Simulation summary

[RPBE//rev-vdW-DF2] SiBr(CH3)3(a) → Si(CH3)3(a) + Br(a) on the Mo(110) facet (remark: the reactant is unbound in this method, so this means little): activation energy from the adsorbed reactant = 0.42 eV
[r²SCAN+rVV10//rev-vdW-DF2] CH3CO(a) → CH3C(a) + O(a) on the Ru(10-11) facet (remark: the same calculation in rev-vdW-DF2 missed its lab check): activation energy from the adsorbed reactant = 0.56 eV
[rev-vdW-DF2] the reaction CHCF* → CCF* + H* on Ir(111) (remark: this method missed its lab check): activation energy from the adsorbed reactant = 1.47 eV, apparent activation energy relative to the gas-phase reactant = -2.26 eV
[optB88-vdW//rev-vdW-DF2] the reaction CH3OH* → CH2OH* + H* on Al-terminated Al3Ta(110) (remark: the same calculation in rev-vdW-DF2 missed its lab check): activation energy from the adsorbed reactant = 1.68 eV, apparent activation energy relative to the gas-phase reactant = 0.92 eV
[RPBE//rev-vdW-DF2] the reaction cyclo[CCHCHCHCHCH]* → CHCHCHCHCCH* on N/Ti-terminated TiN(100): activation energy from the adsorbed reactant = 3.51 eV
[r²SCAN+rVV10//rev-vdW-DF2] surface step SiH3OC(CH3)(CHC(CH3)(O))* → SiH2OC(CH3)(CHC(CH3)(O))* + H* on the Rh(211) surface (remark: the same calculation in rev-vdW-DF2 missed its lab check; a lower, chelated state may have been missed; it probably has a faster way to split; the saddle is mainly another motion than the bond's breaking; the slab's lower magnetic state isn't used): activation energy from the adsorbed reactant = 0.08 eV
[rev-vdW-DF2] surface reaction CHOH(a) → HCO(a) + H(a) on the Si termination of hexagonal MoSi2(10-11) (remark: this method missed its lab check): activation energy from the adsorbed reactant = 0.69 eV
[rev-vdW-DF2] the reaction CH3CH(CH3)NC(CH3)(O)NCH(CH3)CH3* → CH3CH(CH3)NC(CH3)O* + CH3CH(CH3)N* on Cu(111) (remark: this method missed its lab check): activation energy from the adsorbed reactant = 0.22 eV